Calculated properties

| Formula | System | Functional | Remark | Quadrupole coupling C_Q of ¹¹⁵In [MHz] | Field-gradient asymmetry η |
|---|---|---|---|---|---|
| a-InGaZnO4 obtained at a quenching rate of 270 K ps⁻¹ | In atom (bonded to 5 O and 1 H; to 6 O without the defect; 1.92 Å from the defect) at an O vacancy holding one H (charge +1; as H on metal; the missing O was bonded to 1 In, 1 Ga and 2 Zn; nearest metals Zn at 1.6 Å, In at 2.2 Å, Zn at 2.6 Å, Ga at 3.1 Å and In at 3.4 Å) | r2SCAN meta-GGA | such values missed their lab check, which had only other elements; a learned potential made the glass; includes a lasting rearrangement of the glass | -95 | 0.89 |